First-principles data

Calculations on Sc6P2SbAs3 (space group #8) with HSE06 yield a calculated band gap of 0.0 eV.
Calculations on PtTi7 (space group #225) with r²SCAN yield a calculated band gap of 0.0 eV.
With HSE06, we obtain for Be3HgZn3Te7 (space group R3m) a calculated band gap of 1.8 eV.
Calculations on Ag2CdSiTe4 (space group #39) with HSE06 yield a calculated band gap of 0.0 eV.
With PBEsol, we obtain for Mn2Pd3Ni5 (space group #123) a calculated band gap of 0.0 eV.
Calculations on Ga5AlN3As3 (space group P3m1) (+1.2% biaxial strain in the (0001) plane) with r²SCAN yield a calculated band gap of 0.0 eV.
Calculations on KAlSe2 (space group I-42d) (at 8 GPa) with evGW@r²SCAN yield a calculated band gap of 4.8 eV.
With HSE06, we obtain for VHfS2Se2 (space group C2/m) a calculated band gap of 0.0 eV.